{"compound": "K2GdCl5", "space_group": "Pnma", "method": "r2SCAN+rVV10", "minimum Gd–Cl interatomic distance [Å]": 2.69, "minimum K–Cl interatomic distance [Å]": 3.10}